Calculated properties

r²SCAN + spin-orbit coupling predicts that C18H9F4NO2 (P-1) has a SOC-induced valence-band spin splitting of 0.00 meV, a spin-splitting parameter α of the valence band of 0.00 eV Å, a SOC-induced conduction-band spin splitting of 0.00 meV and a spin-splitting coefficient α for conduction electrons of 0.00 eV Å.

r²SCAN + spin-orbit coupling gives trigonal MgScInCl$_6$ (magnesium scandium indium chloride) (P$\bar{3}$1c) a SOC-induced valence-band spin splitting of 0.00 meV, a spin-splitting parameter α of the valence band of 0.00 eV Å, a SOC-induced conduction-band spin splitting of 0.00 meV and a spin-splitting coefficient α for conduction electrons of 0.00 eV Å.